Simulation summary

r2SCAN+D3(BJ) run on Ni2CuTe2S4 in Cm finished: heat of formation = -0.23 eV atom⁻¹
r²SCAN run on (010) K2BF6 surface in Cm, 10.4 Å film finished: mean NN distance = 1.804 Å, film thickness (nucleus to nucleus) = 10.88 Å, shortest interatomic distance = 1.390 Å
r²SCAN run on intermetallic Ti3MoZn2 in Cmmm finished: calculated electronic band gap = 0.00 eV
r2SCAN-L run on Nb2Se (niobium selenide) in P4/nmm, sheet, 1 layer finished: density of electronic states g(E) within roughly 0.2 eV on either side of the Fermi level = 0.652 states/eV per atom
r²SCAN run on elpasolite Cs2NaBiF6, neutral F vacancy defect, 30-atom cell finished: total spin moment per cell = 1.001 μ_B, largest single-site spin moment (m_max) = 0.340 μ_B
HSE run on YCu2Zn in Pnma, neutral Y-on-Cu antisite (9-fold site), 32-atom cell, from the pure elements (remark: doubtful: it includes the strain energy of another functional's geometry) finished: defect formation energy = 2.06 eV
r2SCAN+D3(BJ) run on Sn5S6Se4 in C2/m, sheet, 2 layers finished: ionization potential (IP) = 6.50 eV
GGA-PBEsol run on Mg2Zn2Se3Te in Cm finished: atomic volume = 25.7 Å³ per atom
HSEsol run on MgSn3O4 (magnesium tin oxide) in I4mm finished: calculated direct gap Eg,dir = 2.302 eV
PET-OMat-S (machine-learned potential) run on Ba2Ir2Al7In in P2/m finished: atomic volume = 22.4 Å³ per atom
HSE run on BeZnTe2 (beryllium zinc telluride) in Pmn21 finished: atomic volume = 25.5 Å³ per atom
HSE run on Mg4IrPtAl2 in P-6m2, (11-20) surface, 6.5 Å film (remark: doubtful: it includes the strain energy of another functional's geometry) finished: specific surface energy = 1.36 J m-2
PBEsol+DMFT run on intermetallic Ta2Pd3 in I4/mmm, vanadium on the Ta site, 1 in 10 finished: maximum PM-phase persistent d-shell moment = 0.611 μ_B, maximum instantaneous local moment of a d shell = 2.041 μ_B
GGA-PBEsol run on (100) AcHO2 surface in P21/m, 8.7 Å film finished: specific surface energy = 0.51 J m-2
BLYP run on CsZnAs in P63/mmc, neutral Zn-on-As antisite, 24-atom cell (remark: doubtful) finished: total spin moment per cell = 0.000 μ_B, largest single-site spin moment (m_max) = 0.000 μ_B
HSE run on B8As3P5 in Cm finished: average distance d_avg from P to the 4 nearest atoms = 1.968 Å, average distance d_avg from As to the 4 nearest atoms = 2.048 Å
r²SCAN run on (110) intermetallic Fe4Co3Pd surface in I41/amd, 4.1 Å film finished: calculated electronic band gap = 0.00 eV
PBE0 run on AlGa4N3As2 in P1 (remark: doubtful: it includes the strain energy of another functional's geometry) finished: mixing enthalpy with respect to C2 Ga5N3As2 and C2 Al5N3As2 = 9.129 meV per atom
HSE run on Ca2Pt2In in C2/c, (010) surface, 5.6 Å film (remark: doubtful: it includes the strain energy of another functional's geometry) finished: specific surface energy = 0.89 J m-2
GGA-PBEsol run on SiO2 in Cc, Ga on the Si site (site 2 of 2), 1 in 16 finished: substitution energy E_sub = 5.84 eV
r2SCAN+rVV10 run on (110) Cs2NaFeCl6 double perovskite surface in Fm-3m, 14.5 Å film finished: electron affinity = 5.44 eV
GGA-PBEsol run on intermetallic Ti2MoAu in P4/mmm finished: lowest Γ-point phonon frequency excluding acoustic modes (imaginary reported as negative) = 119.8 cm⁻¹
r²SCAN run on intermetallic VNi2Ga in P63/mmc finished: lattice parameter a = 3.947 Å, unit-cell edge length c = 7.325 Å
GGA-PBEsol run on (100) Cs2NbCl4I2 surface in I4/mmm, 3.9 Å film finished: density of electronic states g(E) within roughly 0.2 eV on either side of the Fermi level = 1.674 states/eV per atom
r2SCAN+D3(BJ) run on HfPtS2Se2 in P3m1, neutral Pt vacancy defect, 24-atom cell finished: mean radial shift ⟨Δr⟩ of the defect's first neighbours (negative if inward) = -0.131 Å, largest displacement of a host atom = 0.856 Å
vdW-DF-cx run on MgSn4Te5 (magnesium tin telluride) in R-3m, (11-20) facet, 6.6 Å film (remark: doubtful: it includes the strain energy of another functional's geometry) finished: specific surface energy = 0.60 J m-2
vdW-DF2 run on Y3WO7 (yttrium tungsten oxide) in C2221, N on the O site (site 2 of 5), 1 in 28 (remark: doubtful: it includes the strain energy of another functional's geometry) finished: substitution energy E_sub = 1.91 eV
GGA-PBEsol run on SrYCuS3 (strontium yttrium copper sulfide) in P21/m finished: Debye temperature derived from elastic moduli = 341.7 K
r²SCAN run on Pt2Si (platinum silicide) in P31m, Nb on the Pt site (11-fold site), 1 in 18 finished: substitution energy E_sub = 0.04 eV
GGA-PBEsol run on InB2P2As in P3m1 finished: atomic volume = 16.1 Å³ per atom
GGA-PBEsol run on Sr2IrCuO6 (strontium iridium copper oxide) in I4/m (remark: not the ground state) finished: incompressibility = 133 GPa
RS-DDH run on Ba2SrB2O6 in C2/m, neutral Ba self-interstitial, 33-atom cell finished: calculated widest DOS gap near the Fermi level EF = 4.309 eV, calculated highest occupied to lowest unoccupied eigenvalue gap = 4.309 eV